Simulation summary

a Ge dangling bond backed by two Si and one Ge near the interface of SiO2 on relaxed Si0.75Ge0.25(001) (0.9 Å into the Si0.75Ge0.25 from interface 1, total charge 0, reaction: Ge• + HF → Ge-F + H) was studied in RPBE (remark: one path at one site in one model; the released atom ends up bonded, not free; the products have a lower arrangement; not checked against measurements), where its EFS − E(DB⁰) − E(HF, gas) equals 0.68 eV.